Calculated properties

VGeO4 (space group P-42_1m, tetragonal) (superlattice, 2/2 stacking) was studied in PBEsol, where its E_f equals -2.09 eV per atom.
A sheet of BiSbSeTe2 was studied in PBE+D3(BJ) (remark: doubtful), where its valence band maximum below the vacuum level equals 5.07 eV.
ordered Mg0.25Cd0.75S (space group P-43m, cubic) was studied in MACE-MPA-0 (machine-learned potential), where its volume equals 25.5 Å³ per atom.
CdGeN2 (space group P3m1) was studied in MS2 (remark: doubtful: it includes the strain energy of another functional's geometry), where its E_f equals 0.34 eV per atom.
Within PET-OMat-S (machine-learned potential), CoNiSi4 (space group P4/mmm, tetragonal) is found to have an E_f of -0.43 eV per atom.
Within r2SCAN, TiWAl4 (space group F-43m) (remark: doubtful: it includes the strain energy of another functional's geometry) is found to have an E_f of -0.13 eV per atom.
Ti2Pt2SiGe (space group P-4m2, tetragonal) (superlattice, 2/2 stacking) was studied in LDA, where its volume equals 16.7 Å³ per atom.
A 2D sheet of TaS2 (double layer, interlayer rotation 180°, S at the Ta top site) was studied in r2SCAN+rVV10, where its average DOS within approximately ±0.2 eV of the Fermi level equals 0.514 states/eV per atom.